First-principles data

Sc4RhCo2Zn (R-3m) by DFT-HSE06 -> calculated bandgap energy 0.0 eV
MnCu₃Zn₄ (P4/mmm), +0.75% biaxial strain in the (100) plane by DFT-r2SCAN (remark: doubtful) -> volume per atom 13 Å3/atom
Ca₂CrO₄ (I4/mmm) by PBEsol+SOC -> density of states N(E) averaged over approximately E_F ± 0.2 eV 0.341 states/eV per atom, largest local magnetic moment (spin contribution) 1.667 μ_B, largest magnitude of the atomic orbital moment μ_L 0.034 μ_B
AgInSTe (R3m) by PET-OMat-S (machine-learned potential) -> E_f -0.3 eV/atom
hexagonal mercury oxide by TASK -> electron effective mass 1.13 m_0
LaPtGaSi (Cmcm) by optB88-vdW -> calculated bandgap energy 0.0 eV
MgZn₂O₃ (P3̄m1), +1.6% biaxial strain in the (0001) plane, other dimensions held by DFT-HSE06 -> average nearest-neighbor distance ⟨d_NN⟩ 2.147 angstrom, minimum first-shell distance around Zn 2.158 angstrom, d_max from Zn to its first coordination shell 2.166 angstrom
MoPtTi (Cmmm) by DFT-r2SCAN -> E_f -0.5 eV/atom
MgZnGe (P63/mmc) by DFT-r2SCAN -> G_H 22.53 GPa, E_VRH 60.28 GPa, elastic stiffness coefficient c11 150.4 GPa, elastic stiffness coefficient c12 79.41 GPa, elastic stiffness coefficient c13 22.10 GPa, elastic stiffness coefficient c33 73.07 GPa
Ta₅Ag₃ (C2/m), on the lattice of Mo5Ag3 by DFT-r2SCAN -> average nearest-neighbor distance ⟨d_NN⟩ 2.645 angstrom
MgCuAlTe₃ (Cm) by DFT-PBEsol -> electron effective mass 0.14 m_0
Nb2AlSn3 (Fdd2) by DFT-PBEsol -> volume per atom 21 Å3/atom
Sn2Sb2Te3S2 (Cm) by PET-MAD-S 1.6 (machine-learned potential) -> volume per atom 32 Å3/atom
CS₁₄ (R3̄m), at 6 GPa by PBEsol+D3(BJ) -> calculated bandgap energy 1.4 eV
Fe3ZnCd2 (P4/mmm) by DFT (LDA) -> incompressibility 152 GPa
C14H10N4O4 (P-1), at 1 GPa by DSH -> calculated minimum vertical band gap 6.476 eV
MnCo₄Fe₄ (I4/mmm) by DFT-PBEsol (remark: doubtful) -> density of states N(E) averaged over approximately E_F ± 0.2 eV 1.426 states/eV per atom, spin polarisation near the Fermi level -11.04 %, G_H 150.5 GPa, E_VRH 350.1 GPa, elastic stiffness coefficient c11 415.2 GPa, elastic stiffness coefficient c12 0.35 GPa
InAsS₄ (I4̄) by DFT (LDA) -> electron effective mass 0.74 m_0
ScPdLiAl (I4̄m2) by DFT-HSE06 -> incompressibility 96 GPa
RuCo₃GeSi₃ (R3) by AM05 -> density of states N(E) averaged over approximately E_F ± 0.2 eV 0.794 states/eV per atom
Ru4Co3 (I4/mmm) by DFT-r2SCAN -> magnetic moment per atom 1.0 Bohr magnetons per atom
Hg₃SnS₄ (Pm3̄m) by DFT (LDA) -> volume per atom 20 Å3/atom
BiAsSb₂S₃Te₃ (Pm), on the lattice of ScBiSb2S3Te3 by HSE06+D3(BJ) -> calculated bandgap energy 0.3 eV
FrCu₃S₂ (P3̄m1) by DFT-PBEsol -> calculated bandgap energy 1.5 eV
C₅H₁₁NO₂ (P2₁/c), at 4 GPa by r2SCAN+D3(BJ) (remark: without LO-TO splitting) -> highest Γ-point phonon frequency 3557 cm⁻¹
Zr₂Co₂Cu (C2/c) by PET-OMat-S (machine-learned potential) -> G_H 35.61 GPa, E_VRH 98.41 GPa, ν (Hill average) 0.382, polycrystalline longitudinal sound velocity 4.882 km s⁻¹, isotropic aggregate V_S 2.134 km s⁻¹, θ_D from elastic constants 288.0 K
thiourea (thiocarbamide) phase VI, at 1.5 GPa by rVV10 -> volume per atom 10 Å3/atom
NaHg₂InS₄ (Cm) by vdW-DF3-opt2 -> calculated bandgap energy 0.3 eV
LuTa₃O₉ (Pnma) by DFT-PBEsol -> volume per atom 11 Å3/atom
In₅B₂N₅P₂ (R3m) by vdW-DF-cx -> density of states N(E) averaged over approximately E_F ± 0.4 eV 0.235 states/eV per atom
CMn2 (C2/m), spins parallel by DFT-HSE06 -> calculated bandgap energy 0.0 eV
MgSc₃O (Cmcm) by DFT-r2SCAN -> density of states N(E) averaged over approximately E_F ± 0.2 eV 0.681 states/eV per atom